DFT results

Zn4ZrP2As2 (space group P4/mmm) / LAK / density of states within about 0.2 eV of the Fermi level 0.111 states/eV per atom
NaSb (space group P63/mmc) / PBE+D3(BJ) / density of states within about 0.2 eV of the Fermi level 0.698 states/eV per atom